DFT results

Cr3InMg2S8 [R-3m]
functional: r2SCAN
Mg root mean square displacement (1D RMSD) at 298 K: 0.094 Å
In root mean square displacement (1D RMSD) at 298 K: 0.094 Å
Cr root mean square displacement (1D RMSD) at 298 K: 0.078 Å
S root mean square displacement (1D RMSD) at 298 K: 0.085 Å

quadruple perovskite Ru4Cu3SrO12
functional: r2SCAN
Sr root mean square displacement (1D RMSD) at 298 K: 0.068 Å
Cu root mean square displacement (1D RMSD) at 298 K: 0.062 Å
Ru root mean square displacement (1D RMSD) at 298 K: 0.050 Å
O root mean square displacement (1D RMSD) at 298 K: 0.072 Å

MnZnCu2S4 [I-42m]
functional: r2SCAN
Cu root mean square displacement (1D RMSD) at 298 K: 0.120 Å
Zn root mean square displacement (1D RMSD) at 298 K: 0.118 Å
Mn root mean square displacement (1D RMSD) at 298 K: 0.107 Å
S root mean square displacement (1D RMSD) at 298 K: 0.107 Å

Ga3CuP2Se2 [P-4m2]
functional: r2SCAN
Cu root mean square displacement (1D RMSD) at 298 K: 0.124 Å
Ga root mean square displacement (1D RMSD) at 298 K: 0.088 Å
P root mean square displacement (1D RMSD) at 298 K: 0.081 Å
Se root mean square displacement (1D RMSD) at 298 K: 0.090 Å

Cr4MnZnTe8 [F-43m]
functional: r2SCAN+rVV10
Zn root mean square displacement (1D RMSD) at 298 K: 0.108 Å
Mn root mean square displacement (1D RMSD) at 298 K: 0.103 Å
Cr root mean square displacement (1D RMSD) at 298 K: 0.091 Å
Te root mean square displacement (1D RMSD) at 298 K: 0.094 Å

CdMgSi2P4 [I-4]
functional: r2SCAN
Mg root mean square displacement (1D RMSD) at 298 K: 0.106 Å
Cd root mean square displacement (1D RMSD) at 298 K: 0.108 Å
Si root mean square displacement (1D RMSD) at 298 K: 0.082 Å
P root mean square displacement (1D RMSD) at 298 K: 0.087 Å

InLaCa2Te4 [P2/m]
functional: r2SCAN+rVV10
Ca root mean square displacement (1D RMSD) at 298 K: 0.119 Å
La root mean square displacement (1D RMSD) at 298 K: 0.106 Å
In root mean square displacement (1D RMSD) at 298 K: 0.136 Å
Te root mean square displacement (1D RMSD) at 298 K: 0.112 Å

Ti6O [P-31c]
functional: r2SCAN
Ti root mean square displacement (1D RMSD) at 298 K: 0.072 Å
O root mean square displacement (1D RMSD) at 298 K: 0.070 Å

CdO (cadmium monoxide) [P63mc]
functional: r2SCAN
Cd root mean square displacement (1D RMSD) at 298 K: 0.136 Å
O root mean square displacement (1D RMSD) at 298 K: 0.134 Å

CdSO4 [Cmcm]
functional: r2SCAN
Cd root mean square displacement (1D RMSD) at 298 K: 0.108 Å
S root mean square displacement (1D RMSD) at 298 K: 0.089 Å
O root mean square displacement (1D RMSD) at 298 K: 0.122 Å

MnVF5·2H2O [Imma]
functional: r2SCAN+U
Mn root mean square displacement (1D RMSD) at 298 K: 0.101 Å
V root mean square displacement (1D RMSD) at 298 K: 0.083 Å
O root mean square displacement (1D RMSD) at 298 K: 0.165 Å
H root mean square displacement (1D RMSD) at 298 K: 0.198 Å
F root mean square displacement (1D RMSD) at 298 K: 0.128 Å

Ga7Te10 [R32]
functional: r2SCAN+rVV10
Ga root mean square displacement (1D RMSD) at 298 K: 0.118 Å
Te root mean square displacement (1D RMSD) at 298 K: 0.123 Å

NiLaF5 [C2/c]
functional: r2SCAN+U
La root mean square displacement (1D RMSD) at 298 K: 0.084 Å
Ni root mean square displacement (1D RMSD) at 298 K: 0.085 Å
F root mean square displacement (1D RMSD) at 298 K: 0.154 Å

AgCrO2 (silver chromium dioxide) [P2/c]
functional: r2SCAN+U
Ag root mean square displacement (1D RMSD) at 298 K: 0.087 Å
Cr root mean square displacement (1D RMSD) at 298 K: 0.062 Å
O root mean square displacement (1D RMSD) at 298 K: 0.072 Å

Ba2HfZrO6 [Fm-3m]
functional: r2SCAN
Ba root mean square displacement (1D RMSD) at 298 K: 0.083 Å
Hf root mean square displacement (1D RMSD) at 298 K: 0.053 Å
Zr root mean square displacement (1D RMSD) at 298 K: 0.055 Å
O root mean square displacement (1D RMSD) at 298 K: 0.097 Å

VAlGd3S7 [P63]
functional: r2SCAN
Gd root mean square displacement (1D RMSD) at 298 K: 0.089 Å
Al root mean square displacement (1D RMSD) at 298 K: 0.087 Å
V root mean square displacement (1D RMSD) at 298 K: 0.079 Å
S root mean square displacement (1D RMSD) at 298 K: 0.087 Å